compound, space group, theory, magnetic moment [μB/atom]
orthorhombic arsenic pentaselenide, "Fdd2, no. 43", r2SCAN+rVV10, 0.00